{"compound": "hafnium gallium carbide (Hf6Ga2C)", "space_group": "P4/mmm, no. 123", "method": "LDA", "average DOS within approximately ±0.2 eV of the Fermi level [states/eV per atom]": 0.761}
{"compound": "Nb3TeS5", "space_group": "P31m, no. 157", "method": "r²SCAN+D3(BJ)", "average DOS within approximately ±0.2 eV of the Fermi level [states/eV per atom]": 0.598}
{"compound": "Ta-Mo-W-Al compound TaMo2W3Al2", "space_group": "C2, no. 5", "system": "(001)-plane biaxial strain: -1%", "method": "r²SCAN", "average DOS within approximately ±0.2 eV of the Fermi level [states/eV per atom]": 0.289, "energy difference ΔE with respect to the unstrained lattice [meV per atom]": 5.705, "mean in-plane normal stress in the tension-positive convention [GPa]": -5.683}
{"compound": "Sn6Si3C", "space_group": "I-4m2", "system": "at 4 GPa", "method": "LDA", "average DOS within approximately ±0.2 eV of the Fermi level [states/eV per atom]": 0.191}
{"compound": "YCrPt6", "space_group": "P4/mmm", "method": "r²SCAN", "average DOS within approximately ±0.2 eV of the Fermi level [states/eV per atom]": 1.076, "spin polarisation near the Fermi level [%]": 40.20, "highest spin magnetic moment among all atomic sites [μB]": 3.292, "orbital moment of the most magnetic element [μB]": 0.095}
{"compound": "NiGe2", "space_group": "C2/m", "method": "r²SCAN", "average DOS within approximately ±0.2 eV of the Fermi level [states/eV per atom]": 0.314}
{"compound": "Zr-Tl-Al compound ZrTlAl2", "space_group": "P4/mmm, no. 123", "method": "r²SCAN", "average DOS within approximately ±0.2 eV of the Fermi level [states/eV per atom]": 0.522, "Hill shear modulus [GPa]": 31.37, "isotropic Young's modulus in the Voigt–Reuss–Hill (VRH) scheme [GPa]": 84.47, "elastic stiffness constant C11 [GPa]": 124.4, "elastic stiffness constant C12 [GPa]": 102.2, "elastic stiffness constant C13 [GPa]": 58.22}
{"compound": "Hf-Zr-Pt-Pd compound HfZrPt2Pd4", "space_group": "P4/mmm, no. 123", "system": "(110)-plane biaxial strain: +1.6%, cell clamped out of plane", "method": "vdW-DF3-opt2", "remark": "doubtful: the average over energy may be far from the value at the Fermi level itself, and can even change the other way", "average DOS within approximately ±0.2 eV of the Fermi level [states/eV per atom]": 0.345}